Simulation summary

With r2SCAN+rVV10, we obtain for the (100) surface of In4Sb3As in P-43m a surface energy γ of 0.68 J/m^2.